compound & system & functional & remark & ΔE_seg for the most stable segregation site, bulk Al substitutional reference (negative = attractive) [eV] \\
\hline
Si at the Σ5 (310)[001] symmetric tilt grain boundary in fcc Al & one solute atom per 1.01 nm² & RPBE & the same calculation in r2SCAN missed its lab check & -0.21 \\